Calculations on ordered MgBr$_{0.5}$I$_{1.5}$ (Pm) with HLE17 (remark: doubtful) yield a directionally averaged hole effective mass (harmonic mean) of 0.895 mₑ.
Calculations on CaMgCdSb$_{2}$ (Cm) with DFT (PBEsol) yield a directionally averaged hole effective mass (harmonic mean) of 0.167 mₑ, a G$_{VRH}$ of 25.49 GPa, an E$_{VRH}$ of 64.11 GPa, a highest Γ-point phonon frequency of the simulation cell of 247.0 cm⁻¹, a mixing energy relative to CaMg$_{2}$Sb$_{2}$ and CaCd$_{2}$Sb$_{2}$ in the P$\bar{3}$m1 structure of -10.11 meV/atom and a polycrystalline Poisson's ratio ν (Hill average) of 0.258.